Sc2ZrAs2S2 in Pmmm, orthorhombic; r²SCAN; electronic density of states near the Fermi level (within about 0.4 eV): 0.332 states/eV per atom
Zr2Mo in Fmmm, orthorhombic; RPBE; electronic density of states near the Fermi level (within about 0.4 eV): 1.280 states/eV per atom
CoCuAs2P2 in P-1, triclinic, (2+2) SL; LDA; electronic density of states near the Fermi level (within about 0.4 eV): 0.295 states/eV per atom
VMoN2 in P-6m2, hexagonal; PW91; electronic density of states near the Fermi level (within about 0.4 eV): 0.435 states/eV per atom
TaNbGa6 in Cmmm, orthorhombic, (1+1) SL; PBE; electronic density of states near the Fermi level (within about 0.4 eV): 0.234 states/eV per atom
Co2AgCuSn4 in P2/m, monoclinic; PW91; electronic density of states near the Fermi level (within about 0.4 eV): 0.622 states/eV per atom
BaCaZrNbO6 in Cm, monoclinic, (1+1) SL; LAK (remark: doubtful); electronic density of states near the Fermi level (within about 0.4 eV): 0.216 states/eV per atom
alpha-Ti in P63/mmc; WC; electronic density of states near the Fermi level (within about 0.4 eV): 1.198 states/eV per atom
Ti4Ag2LiCu in P4mm, tetragonal, (1+1) SL; r²SCAN+D3(BJ); electronic density of states near the Fermi level (within about 0.4 eV): 0.510 states/eV per atom
ZrTi in P-6m2, hexagonal, (3+3) SL; SCAN; electronic density of states near the Fermi level (within about 0.4 eV): 1.048 states/eV per atom
PtAu in Cmme, orthorhombic, (2+2) SL; PBE (remark: doubtful); electronic density of states near the Fermi level (within about 0.4 eV): 0.750 states/eV per atom
Cu6PdRhN2 in P4/mmm, tetragonal, (2+2) SL; PBEsol (remark: doubtful); electronic density of states near the Fermi level (within about 0.4 eV): 0.411 states/eV per atom
ZrSnSe2S2 in Pm, 1 + 1 superlattice; PBEsol; electronic density of states near the Fermi level (within about 0.4 eV): 0.202 states/eV per atom
ZrTaGe2 in Pmmm, orthorhombic; MS2; electronic density of states near the Fermi level (within about 0.4 eV): 0.489 states/eV per atom
NbCrAlC in P63mc, hexagonal; r²SCAN; electronic density of states near the Fermi level (within about 0.4 eV): 0.519 states/eV per atom
HfSTe in C2/m, monoclinic; r²SCAN+D3(BJ); electronic density of states near the Fermi level (within about 0.4 eV): 0.130 states/eV per atom